Computed values

dioptase (CuSiO3·H2O) by HSE06+D3 → isotropic shear modulus 45.5 GPa, isotropic Young's modulus 119 GPa, isotropic Poisson's ratio 0.304, elastic constant C11 164 GPa, elastic constant C12 75.4 GPa, elastic constant C13 62.0 GPa